{"formula": "RbHgBiBr6", "sg": "P312", "xc": "r2SCAN+SOC", "remark": "doubtful", "hole mass (harmonic mean over directions) [m_e]": 7.471}
{"formula": "monoclinic strontium metavanadate", "sg": "C2/m, no. 12", "xc": "PBEsol+U", "hole mass (harmonic mean over directions) [m_e]": 1.560}
{"formula": "tetragonal NaCuC₂", "sg": "P4/mmm, no. 123", "xc": "r2SCAN", "hole mass (harmonic mean over directions) [m_e]": 1.606}
{"formula": "monoclinic Cs₂BaSn₂S₄", "sg": "C2/m, no. 12", "xc": "r2SCAN+SOC", "hole mass (harmonic mean over directions) [m_e]": 0.639}
{"formula": "cubic CsRbNbVN₄", "sg": "F-43m, no. 216", "xc": "r2SCAN", "remark": "doubtful", "hole mass (harmonic mean over directions) [m_e]": 0.397}
{"formula": "cubic Cs₂PoAt₆", "sg": "Fm-3m, no. 225", "xc": "TASK", "remark": "doubtful", "hole mass (harmonic mean over directions) [m_e]": 0.882}
{"formula": "KSnF3", "sg": "R-3", "xc": "LDA", "hole mass (harmonic mean over directions) [m_e]": 2.838}
{"formula": "monoclinic CdAl₄As₂P₂S", "sg": "Pm, no. 6", "xc": "PBEsol", "hole mass (harmonic mean over directions) [m_e]": 0.353, "median energy of the optical transitions [eV]": 4.571, "energy of mixing from CdAl4P4S and CdAl4As4S in the R3m structure [meV/atom]": 4.377}
{"formula": "CsLiI2", "sg": "Immm", "xc": "r2SCAN", "remark": "doubtful", "hole mass (harmonic mean over directions) [m_e]": 1.017}
{"formula": "orthorhombic CsCuCdS₂", "sg": "Cmme, no. 67", "xc": "vdW-DF2", "remark": "doubtful", "hole mass (harmonic mean over directions) [m_e]": 1.343}
{"formula": "Zn4TeSe3", "sg": "R-3m", "xc": "GLLB-SC", "hole mass (harmonic mean over directions) [m_e]": 0.410}
{"formula": "tetragonal Cs₂PtF₄BrCl", "sg": "I4mm, no. 107", "xc": "PBEsol", "hole mass (harmonic mean over directions) [m_e]": 1.908}
{"formula": "orthorhombic Zn₃CdSSe₂Te", "sg": "Ima2, no. 46", "xc": "vdW-DF3-opt1", "hole mass (harmonic mean over directions) [m_e]": 0.160}
{"formula": "monoclinic Ba₂CaB₂Se₆", "sg": "C2/m, no. 12", "xc": "PBEsol", "remark": "doubtful", "hole mass (harmonic mean over directions) [m_e]": 0.521}
{"formula": "rhombohedral Li₄ZnN₂", "sg": "R-3m, no. 166", "xc": "r2SCAN", "hole mass (harmonic mean over directions) [m_e]": 1.218}
{"formula": "CdPSe2S", "sg": "C2/m", "xc": "r2SCAN+D3(BJ)-ATM", "remark": "doubtful", "hole mass (harmonic mean over directions) [m_e]": 0.702}
{"formula": "trigonal HfP₂O₆F₂", "sg": "P-3m1, no. 164", "xc": "rVV10", "remark": "doubtful", "hole mass (harmonic mean over directions) [m_e]": 2.251}
{"formula": "monoclinic Ba₂CaGeTe₄", "sg": "P2/m, no. 10", "xc": "HSE06", "hole mass (harmonic mean over directions) [m_e]": 0.484}
{"formula": "PdPt2Zn2O8", "sg": "C2", "xc": "r2SCAN", "hole mass (harmonic mean over directions) [m_e]": 2.068, "energy of mixing from Pd3Zn2O8 and Pt3Zn2O8 in the C2/m structure [meV/atom]": -2.025}
{"formula": "Sc2BiSbTe6", "sg": "Cm", "xc": "rev-vdW-DF2", "hole mass (harmonic mean over directions) [m_e]": 0.279}
{"formula": "orthorhombic AgPbI₃", "sg": "Cmc2₁, no. 36", "xc": "rev-vdW-DF2", "hole mass (harmonic mean over directions) [m_e]": 1.659}
{"formula": "monoclinic BiSb₃S₆", "sg": "P2₁/m, no. 11", "xc": "r2SCAN", "hole mass (harmonic mean over directions) [m_e]": 1.334}
{"formula": "monoclinic Bi₅SbTe₉", "sg": "Cm, no. 8", "xc": "r2SCAN+D3(BJ)", "hole mass (harmonic mean over directions) [m_e]": 0.187}
{"formula": "monoclinic HfZr₂S₃Se₃", "sg": "Cm, no. 8", "case": "two-dimensional (2D) nanosheet, 2-layer-thick film", "xc": "r2SCAN+D3(BJ)", "hole mass (harmonic mean over directions) [m_e]": 0.234}
{"formula": "monoclinic KLi₂ScSb₂", "sg": "C2/m, no. 12", "xc": "r2SCAN", "hole mass (harmonic mean over directions) [m_e]": 0.379}
{"formula": "SnGe4Si", "sg": "Cm", "xc": "r2SCAN", "hole mass (harmonic mean over directions) [m_e]": 0.060}
{"formula": "triclinic CsLiCdO₂", "sg": "P-1, no. 2", "xc": "SCAN+rVV10", "remark": "doubtful", "hole mass (harmonic mean over directions) [m_e]": 2.598}
{"formula": "orthorhombic Na₄C₄P₃N", "sg": "Fmm2, no. 42", "xc": "r2SCAN", "remark": "doubtful", "hole mass (harmonic mean over directions) [m_e]": 1.601}
{"formula": "monoclinic Cs₂GeSeTe", "sg": "P2₁/m, no. 11", "xc": "r2SCAN", "hole mass (harmonic mean over directions) [m_e]": 0.523}
{"formula": "rhombohedral SnLaBiPbO₆", "sg": "R3, no. 146", "xc": "r2SCAN", "hole mass (harmonic mean over directions) [m_e]": 2.812}
{"formula": "cubic Ba₄S₃O", "sg": "P-43m, no. 215", "xc": "r2SCAN", "remark": "doubtful", "hole mass (harmonic mean over directions) [m_e]": 2.824}
{"formula": "rhombohedral CaCd₂TeO₆", "sg": "R3, no. 146", "xc": "r2SCAN", "hole mass (harmonic mean over directions) [m_e]": 3.393}